Calculations on the silver antimonate/BiAl0.25Sc0.75O3 interface (substrate: AgSbO3(001)) with a dielectric-dependent hybrid with spin–orbit coupling yield a valence-band edge of the first layer above that of the second layer of -0.168 eV, a calculated band gap of the first layer of 1.001 eV and a calculated band gap of the second layer of 3.415 eV.

Calculations on Ti₃SiC₂ in contact with InGaAs₂(001) with r2SCAN yield an interfacial energy σ of -0.60 J m-2.

With r²SCAN with HSE06 band edges, we obtain for Ti₂Ga₃ in contact with diamond(110) (remark: this method failed its lab check) an Ec − EF at the interface of 4.36 eV and an EF − Ev at the interface of 0.94 eV.

With r²SCAN+rVV10 with HSE06 band edges, we obtain for Fm-3m Th(100) on Fm-3m MgSe(100) (remark: this method failed a lab check: a barrier's change between two metals on one substrate) an Ec − EF at the interface of -0.03 eV and an EF − Ev at the interface of 2.57 eV.

With r²SCAN+rVV10 with HSE06 band edges, we obtain for the NiSi(011) [Pnma]/AgScSe₂(101̄0) [P3̄m1] contact (remark: this method failed a lab check: a barrier's change between two metals on one substrate) an Ec − EF at the interface of 0.82 eV and an EF − Ev at the interface of 0.53 eV.

With r2SCAN, we obtain for Nb₆C₅ in contact with GaAs(001) an interfacial energy σ of 0.96 J m-2.

With r²SCAN with HSE06 band edges, we obtain for crystalline Ta₃Ag on top of amorphous ZrO₂ (remark: a learned potential made the glass; doubtful) an EF − Ev at the interface of 4.071 eV.

With r2SCAN, we obtain for HfNi₂Ga in contact with Ge(110) an interfacial energy σ of 0.44 J m-2.

Calculations on TaS₂ in contact with Si(001) with r²SCAN with HSE06 band edges (remark: this method failed its lab check) yield an Ec − EF at the interface of 0.55 eV and an EF − Ev at the interface of 0.57 eV.

With HSE06, we obtain for the ZnSnSb₂(100) [I4̄2d]/InAs(100) [F4̄3m] interface, fit 3 (remark: not checked against measurements) a valence-band edge of the film above that of the substrate of 0.66 eV and a conduction-band edge of the film above that of the substrate of 0.74 eV.

With r2SCAN, we obtain for BaSi in contact with Si(110), with In segregated at the interface an interfacial energy σ of 0.52 J m-2.

With r²SCAN+rVV10, we obtain for Al(111) [Fm3̄m] on a TiTc(111) [Pm3̄m] substrate a separation work of 4.67 J m-2, a shortest interatomic distance across the interface of 2.40 Å and a work function difference (film minus the substrate) of -0.07 eV.

With r²SCAN+rVV10, we obtain for MoTe₂(001) [P2₁/m] on a TaAs(101) [I4₁md] substrate a separation work of 0.90 J m-2, a shortest interatomic distance across the interface of 2.77 Å and a work function difference (film minus the substrate) of -0.04 eV.

Calculations on NiSi(011) [Pnma] on a NiSi₂(111) [Fm3̄m] substrate with r²SCAN+rVV10 yield a separation work of 2.47 J m-2, a shortest interatomic distance across the interface of 2.30 Å and a work function difference (film minus the substrate) of 0.10 eV.

With r²SCAN with HSE06 band edges, we obtain for Ru₃Pd on top of amorphous ZrO₂ (remark: a learned potential made the glass; doubtful) an EF − Ev at the interface of 3.374 eV.

Calculations on P63/mmc MoTe2(0001) on Cmcm SnSe(010) with r²SCAN+rVV10 yield a separation work of 0.43 J m-2, a shortest interatomic distance across the interface of 3.67 Å and a dipole potential step across the interface of 0.02 eV.